First-principles data

r2SCAN on HSE06 geometries run on low quartz (SiO2), Te dopant on an O site (Te_O), +1 charge state, S = 1/2, symmetry close to C1 finished: net spin on all the O atoms = 0.25 electrons, net spin on all the Si atoms = 0.00 electrons, net spin on all the Te atoms = 0.75 electrons
DD-PBE0 on HSE06 geometries run on monoclinic ZrO2, Y dopant on a Zr site neighboring an Y dopant on a Zr site (Y_Zr–Y_Zr), -1 charge state, S = 1/2, symmetry close to C1 (remark: this charge is never the stable one) finished: net spin on all the O atoms = 1.03 electrons, net spin on all the Y atoms = -0.01 electrons, net spin on all the Zr atoms = -0.02 electrons
r2SCAN on HSE06 geometries run on tetragonal TiSrO3 (#140), Tc dopant on a Ti site (Tc_Ti), net charge +1, spin quantum number 1, approx. C1 local symmetry (remark: some of the distortion may be the host's own) finished: net spin on all the O atoms = 0.49 electrons, net spin on all the Sr atoms = 0.01 electrons, net spin on all the Tc atoms = 1.38 electrons, net spin on all the Ti atoms = 0.12 electrons